Simulation summary

Task: estimate the r2SCAN+rVV10 result for the reaction [CH2O3S]H* + RuO4 → [CH2O3S]ORuO2(OH)* at a full inhibitor layer of methanesulfonic acid (bound by MeSO3H + OH* → CH3SO3* + H2O; 3.4 per nm²), less one molecule per cell, on amorphous SiO₂ surface bearing 4.1 OH groups per nm² (cell footprint 1.45 nm²) (remark: not checked against measurements; one patch of a glass that a learned potential made; the slab has a lower form).
Answer: ΔE, separated reactants → adsorbed products -0.83 eV

Task: estimate the r2SCAN+rVV10 result for the reaction Ti-O + H2 → Ti-H + H-O of one molecule with one Ti-O bond in TiO₂ (amorphous) (one typical bond, r = 1.92 Å, θ(Ti–O–Ti) = 102°/160° to it, nearest neighbors of attacked Ti: 6 O, of leaving O: 3 Ti) (remark: a learned potential made the glass; other bonds change too; reducing the cations instead may be far more favourable; the attacked bond doesn't fully break).
Answer: zero-point contribution to the energy of reaction (referenced to the isolated molecule and pristine glass) 0.28 eV

Task: estimate the HSE06-D3(BJ)//r2SCAN+rVV10 result for the reaction O-H* + HfCl4 → O-HfCl3* + HCl at a full inhibitor layer of butanethiol (bound by BuSH + OH* → C4H9S* + H2O; 5.2 per nm²) on amorphous InGaZnO4 with 6.9 OH per nm² (1.16 nm² cell) (remark: not checked against measurements; one patch of a glass that a learned potential made; the slab has a lower form).
Answer: ΔEr for non-interacting reactants going to non-interacting products -0.78 eV

Q: What does r2SCAN+rVV10 give for Y on B's site in h-BN in P63/mmc?
A: The unpaired-electron count n_unp at a net charge of +1 is 1, the unpaired-electron count n_unp at a net charge of 0 is 0.0, the unpaired-electron count n_unp at a net charge of -1 is 1 and the local magnetic moment on the Y atom in charge state -1, within its PAW sphere is 0.23 μB.

Q: What does r²SCAN give for an O atom (bonded to 1 In and 3 Zn at 1.91 to 2.29 Å) in amorphous indium gallium zinc oxide with an atomic ratio of In:Ga:Zn = 5:1:6 (melt-quench model no. 2, without defects) (remark: such values missed their lab check; a learned potential made the glass)?
A: The ¹⁷O NMR quadrupolar coupling parameter C_Q is 3.53 MHz and the EFG asymmetry parameter η is 0.80.

Task: estimate the r2SCAN ΔSCF on HSE06 geometries result for a Ge atom (bonded to 3 Si at 2.35 to 2.38 Å and 1 Ge at 2.42 Å; 3.8 Å from the defect's centre; 4.7 Å into the Si0.75Ge0.25 from the interface) at a Si vacancy (charge 0; 4.8 Å into the Si0.75Ge0.25 from the interface) in a stack of SiO2 on Si0.75Ge0.25(001) strained to Si (remark: atoms' shifts narrowly missed their lab check; one small model of the interface; the alloy is an ordered stand-in).
Answer: Ge 2p XPS peak shift towards higher binding energy from the mean peak position inside defect-free Si₀.₇₅Ge₀.₂₅ -0.13 eV

Q: What does scalar-relativistic CCSD(T) give for a two-atom system of uncharged V and Br in free space (zero of energy at infinitely separated atoms, lowest electronic state obtained) (remark: not checked against measurements)?
A: The V(r = 0.4 Å) is 2666.9 eV, the V(r = 0.45 Å) is 1863.2 eV, the V(r = 0.5 Å) is 1343.9 eV, the V(r = 0.6 Å) is 762.9 eV, the V(r = 0.7 Å) is 468.4 eV and the V(r = 0.8 Å) is 294.5 eV.

Q: What does ωB97M-V//ωB97X-D3(BJ) give for the gas-phase dissociative ionization e⁻ + nBuNH2 → CH3CH2CH2CHNH2 + H⁺ + 2 e⁻ (parent molecule: butylamine)?
A: The reaction threshold energy from thermochemistry at 0 K is 17.32 eV.